Computed values

compound  space group  method  shortest Si–O distance [Å]  shortest Mg–O distance [Å]  shortest Fe–O distance [Å]  shortest Ca–O distance [Å]
monoclinic Ca2MgFeSi4O12  C2  r2SCAN+U  1.59  2.06  2.08  2.33